{"formula": "HfO2", "sg": "Pca21", "case": "La on Hf's site next to Ta on Hf's site, charge +1, spin 1/2, about C1 symmetry, nucleus: Hf with 7 O at 2.02 to 2.24 Å, 2.09 Å from the atom with the most spin", "xc": "HSE06 hybrid DFT", "remark": "a lower, rearranged state exists; the electron may be partly the host's own", "∫(ρ↑ − ρ↓) dV over the atom's Voronoi cell [electrons]": -0.013, "s contribution to the site's PAW-sphere spin magnetisation [electrons]": -0.001, "d-projected spin magnetization within the atom's PAW sphere [electrons]": -0.012}